hydroxylated monoclinic ZrO2(-111), with 4.5 bridging OH per nm², Zr atom (in C4H12N2Zr; bonded to 2 N, and to 4 O of the surface) of the adsorbed product of the step O-H* + O-Zr(NMe2)3* → (O)2Zr(NMe2)2* + HNMe2 (earlier: Zr(NMe2)4 binds at O-H and loses NMe2 as HNMe2), coverage 0.75 per nm² by HSE06 ΔSCF on r2SCAN+rVV10 geometries (remark: not checked against measurements; the product may have lower forms; less sure for a transition metal in a compound) -> zirconium 3d5/2 core-level binding energy shift relative to Zr with 4 N neighbours in gaseous Zr(NMe2)4 -0.08 eV